Crystal & Space group & Theory & Result \\
\hline
EuFe2Si2 & #139 & DFT-r2SCAN & ΔHf -0.4 eV/atom \\
NdUBr6 & #38 & r²SCAN+rVV10 & average electron effective mass 0.77 m_e \\
Zr4Nb2Ga3C3 & #15 & DFT-r2SCAN & resistivity–mean free path product along the worst axis 38.6 ×10⁻¹⁶ Ω m² \\
TiPd2Pt & #38 & DFT-r2SCAN & 3d orbital population per Ti atom (occupied states) 2.7; centre of gravity of the occupied Ti 3d states with respect to the Fermi energy -2.75 eV; 4d orbital population per Pd atom (occupied states) 9.3; centre of gravity of the occupied Pd 4d states with respect to the Fermi energy -3.43 eV; 5d orbital population per Pt atom (occupied states) 9.0; centre of gravity of the occupied Pt 5d states with respect to the Fermi energy -3.78 eV \\
Ca2FeVO6 & #14 & r²SCAN+U & principal component of the electric field gradient at the calcium site -1.97 ×10²¹ V/m²; ηQ(Ca) 0.52; absolute value of the nuclear quadrupole coupling constant of calcium 1.94 MHz; highest ν_NQR(Ca) 0.404 MHz; principal component of the electric field gradient at the iron site -0.72 ×10²¹ V/m²; ηQ(Fe) 0.37 \\
Li2PbSiSeS3 & #8 & DFT-r2SCAN & ⟨q_Bader⟩(Li) 0.89 e; ⟨q_Bader⟩(Pb) 1.12 e; ⟨q_Bader⟩(Si) 2.61 e; ⟨q_Bader⟩(Se) -1.27 e; ⟨q_Bader⟩(S) -1.41 e \\
CaY2PtO6 & P21/c & DFT-r2SCAN & ⟨q_Bader⟩(Ca) 1.54 e; ⟨q_Bader⟩(Y) 2.23 e; ⟨q_Bader⟩(Pt) 1.57 e; ⟨q_Bader⟩(O) -1.26 e \\
TmP5 & #11 & DFT-r2SCAN & 11 component of the elastic stiffness tensor in Voigt notation 125 GPa; 12 component of the elastic stiffness tensor in Voigt notation 37.2 GPa; 13 component of the elastic stiffness tensor in Voigt notation 32.9 GPa; 22 component of the elastic stiffness tensor in Voigt notation 184 GPa; 23 component of the elastic stiffness tensor in Voigt notation 35.7 GPa; 33 component of the elastic stiffness tensor in Voigt notation 155 GPa \\